Calculated properties

With ωB97M(2)//PBE0-D3(BJ), we obtain for the gas-phase reaction SiMeCl3 → SiMeCl2 + Cl a reaction enthalpy for bond cleavage at 298 K of 470.9 kJ mol⁻¹. Calculations on an isolated pair of neutral V and Tl atoms (lowest electronic state found, classical scattering by the repulsive part of the potential, by centre-of-mass energy) with scalar-relativistic CCSD(T) (remark: not checked against measurements) yield a cross section for momentum transfer at an energy of 100 eV of 4.83 Å². With r2SCAN+rVV10, we obtain for the reaction Si-O + H2O → Si-OH + H-O of one molecule with one Si-O bond in amorphous ZrSiO4 (at one 1.67 Å bond picked as typical, with the attacked Si bonded to 4 O, and the leaving O to 1 Si and 2 Zr at angles of 126° and 129° to the bond, at the transition state) (remark: a learned potential made the glass; other bonds change too; the attacked bond doesn't fully break) a Bader charge on Si at the site of attack of 3.21 e, a net Bader charge on the departing O of -1.48 e, a Bader charge of the oxygen from the molecule of -1.35 e and a net Bader charge on the transferring H of 0.62 e. Calculations on the gas-phase dissociation GeOI → GeI + O with B2GP-PLYP-D3(BJ)//ωB97X-D3(BJ) (remark: not checked against measurements) yield a bond dissociation energy at 0 K of 4.06 eV.